Computed values

Compound & Case & Functional & P height above the topmost atoms of the clean surface [angstrom] & Nearest-neighbor P–Si distance [angstrom] & Nearest-neighbor P–Ti distance [angstrom] & net Bader charge of P [e] \\
\hline
atomic P on the Si/Ti-terminated C54-TiSi2(131) surface & a < b < c axes, 1.4 P atoms/nm² coverage, lowest-energy site & rev-vdW-DF2 & 1.13 & 2.33 & 2.73 & -1.00 \\